Simulation summary

crystal  symmetry  method  electron phonon coupling lambda (carriers by spin, minority)  transport electron phonon coupling (carriers by spin, minority)
CsCl-type GdCd  Pm-3m  PBEsol  0.28  0.36